Calculated properties

According to HSE06 on r²SCAN geometries, a Ga atom (bonded to 4 O; 3.15 Å from the defect) at an O vacancy (charge +2; the missing O was bonded to 2 Ga and 1 Zn; nearest metals Ga at 2.7 Å, Ga at 3.2 Å, Ga at 3.3 Å, Zn at 3.4 Å and Ga at 3.5 Å) in amorphous GaZnO_x (Ga/Zn = 1/1) (remark: such values missed their lab check; a learned potential made the glass; includes a lasting rearrangement of the glass) has a quadrupole coupling C_Q of ⁷¹Ga of 29.6 MHz.
At the HSE06 on r²SCAN geometries level, a Ga atom (bonded to 5 O at 1.85 to 2.05 Å) in amorphous In-Ga oxide (In:Ga = 1:2) (defect-free, quenched sample 3) (remark: such values missed their lab check; a learned potential made the glass) shows a quadrupole coupling C_Q of ⁷¹Ga of 26.9 MHz.
According to r2SCAN, a Ga atom (bonded to 5 O; to 4 O without the defect; 2.57 Å from the defect) at an O vacancy holding two H (charge +2; as one H on metal and a hydroxyl; the missing O was bonded to 2 Ga and 1 Zn; nearest metals Zn at 1.7 Å, Ga at 1.8 Å, Ga at 3.1 Å, Ga at 3.3 Å and Ga at 3.3 Å) in amorphous GaZnO_x (Ga/Zn = 2/1) (remark: such values missed their lab check; a learned potential made the glass; includes a lasting rearrangement of the glass; the sign means little, as η is near 1) has a quadrupole coupling C_Q of ⁷¹Ga of 25.7 MHz and a field-gradient asymmetry η of 0.94.
At the HSE06 on r²SCAN geometries level, a Ga atom (neighbours O at 1.84, 1.89, 1.99, 2.02, 2.11 and 2.24 Å; nearest metal Ga at 2.90 Å; 2.59 Å from the defect) at interstitial H (charge +1; as a hydroxyl; nearest metals Ga at 2.6 Å, In at 2.7 Å, In at 2.8 Å, In at 2.8 Å and Ga at 3.1 Å) in amorphous InGaO_x (In/Ga = 2/1) (remark: such values missed their lab check; a learned potential made the glass) shows a quadrupole coupling C_Q of ⁷¹Ga of 20.7 MHz and a field-gradient asymmetry η of 0.65.
At the HSE06 on r²SCAN geometries level, a Ga atom (bonded to 4 O at 1.84 to 1.88 Å) in amorphous indium gallium zinc oxide with an atomic ratio of In:Ga:Zn = 2:3:1 (defect-free, quenched sample 4) (remark: such values missed their lab check; a learned potential made the glass) shows a quadrupole coupling C_Q of ⁷¹Ga of 11.6 MHz.
According to HSE06 on r²SCAN geometries, a Ga atom (bonded to 5 O at 1.89 to 2.04 Å) in amorphous InGaO_x (In/Ga = 1/1) (defect-free, quenched sample 7) (remark: such values missed their lab check; a learned potential made the glass) has a quadrupole coupling C_Q of ⁷¹Ga of 11.8 MHz.
At the LAK on r²SCAN geometries level, a Ga atom (bonded to 5 O; to 6 O without the defect; 2.43 Å from the defect) at an O vacancy (charge +2; the missing O was bonded to 3 Ga; nearest metals Ga at 2.4 Å, Ga at 2.7 Å, Ga at 2.9 Å, Ga at 3.3 Å and Ga at 3.5 Å) in amorphous In-Ga-Zn oxide (In:Ga:Zn = 1:4:1) (remark: such values missed their lab check; a learned potential made the glass) shows a quadrupole coupling C_Q of ⁷¹Ga of 18.9 MHz.
At the LAK on r²SCAN geometries level, a Ga atom (bonded to 5 O; 2.48 Å from the defect) at interstitial H (charge -1; as a hydroxyl; nearest metals Ga at 2.5 Å, Ga at 2.6 Å, Ga at 2.9 Å, Ga at 3.2 Å and Ga at 3.2 Å) in glassy Ga2O3 (remark: such values missed their lab check; a learned potential made the glass; it may ionize in a larger cell; metals trap two of the electrons) shows a quadrupole coupling C_Q of ⁷¹Ga of -23.8 MHz.
At the r2SCAN level, a Ga atom (neighbours O at 1.79, 1.85 and 2.00 Å; H at 1.52 Å; nearest metal Ga at 3.18 Å; 1.52 Å from the defect) at an O vacancy holding one H (charge -1; as H on metal; the missing O was bonded to 1 In and 2 Ga; nearest metals Ga at 1.8 Å, In at 2.1 Å, Ga at 2.1 Å, Ga at 3.4 Å and Ga at 3.6 Å) in amorphous InGaO_x (In/Ga = 1/5) (remark: such values missed their lab check; a learned potential made the glass; metals trap two of the electrons, and in HSE06 such forms are almost never as stable as charge +1) shows a quadrupole coupling C_Q of ⁷¹Ga of 37.9 MHz and a field-gradient asymmetry η of 0.85.
According to LAK on r²SCAN geometries, a Ga atom (bonded to 4 O; 3.54 Å from the defect) at an O vacancy (charge +2; the missing O was bonded to 2 In, 1 Ga and 1 Zn; nearest metals Ga at 1.6 Å, Zn at 1.9 Å, In at 2.5 Å, In at 2.7 Å and In at 3.3 Å) in amorphous indium gallium zinc oxide with an atomic ratio of In:Ga:Zn = 2:1:2 (remark: such values missed their lab check; a learned potential made the glass; includes a lasting rearrangement of the glass) has a quadrupole coupling C_Q of ⁷¹Ga of -22.5 MHz.
According to HSE06 on r²SCAN geometries, a Ga atom (bonded to 4 O; 3.29 Å from the defect) at an O vacancy holding two H (charge 0; as two H on metals; the missing O was bonded to 4 Zn; nearest metals Zn at 2.0 Å, Zn at 2.1 Å, Zn at 2.4 Å, Zn at 2.8 Å and Zn at 2.9 Å) in amorphous GaZnO_x (Ga/Zn = 1/5) (remark: such values missed their lab check; a learned potential made the glass; includes a lasting rearrangement of the glass) has a quadrupole coupling C_Q of ⁷¹Ga of -18.7 MHz.
According to r2SCAN, a Ga atom (neighbours O at 1.88, 1.93, 1.93 and 1.94 Å; H at 1.68 Å; nearest metal Ga at 3.05 Å; 1.68 Å from the defect) at an O vacancy holding one H (charge -1; as H on metal; the missing O was bonded to 1 In, 2 Ga and 1 Zn; nearest metals Zn at 1.9 Å, Ga at 1.9 Å, In at 2.5 Å, Ga at 2.9 Å and Ga at 3.1 Å) in glassy InGaZnO4 (remark: such values missed their lab check; a learned potential made the glass; it may ionize in a larger cell; metals trap two of the electrons, and in HSE06 such forms are almost never as stable as charge +1; includes a lasting rearrangement of the glass) has a quadrupole coupling C_Q of ⁷¹Ga of 16.3 MHz and a field-gradient asymmetry η of 0.02.